## Σ3 (55-1)/(117)[1-10] asymmetric tilt grain boundary in fluorite NiSi2
r²SCAN results
maximum interstitial hole radius (hole center to nearest nucleus): 2.46 Å

## the Σ25 (710)[001] symmetric tilt grain boundary in β-Sn
r²SCAN results
remark: r2SCAN puts another bulk phase lower; a lower structure may exist; may depend on the cell's size; the boundary is a wide layer
maximum interstitial hole radius (hole center to nearest nucleus): 2.72 Å

## asymmetric 44.4° grain boundary (1 -11 5)/(-1 -1 1) (Σ21) in CsCl-type NiAl
r²SCAN results
distance from the center of the largest interstitial hole to the nearest nucleus: 2.06 Å

## the asymmetric 72° grain boundary (13 -9 -4 1)/(-12 5 7 9) in hcp Ru
r²SCAN results
distance from the center of the largest interstitial hole to the nearest nucleus: 2.14 Å

## the Σ13 (320) twin boundary in B20 CoSi
r²SCAN results
remark: r2SCAN probably overstates its magnetism
maximum interstitial hole radius (hole center to nearest nucleus): 2.06 Å

## intrinsic stacking fault on (1 1 1) with displacement vector 1/6[1 1 -2] in fcc Au
r²SCAN results
distance from the center of the largest interstitial hole to the nearest nucleus: 2.07 Å

## Σ9 (221)[1-10] symmetric tilt boundary in fcc Cu
r²SCAN results
maximum interstitial hole radius (hole center to nearest nucleus): 1.96 Å

## the Σ51 (551)[1-10] symmetric tilt grain boundary in diamond-cubic Si
r²SCAN results
maximum interstitial hole radius (hole center to nearest nucleus): 2.72 Å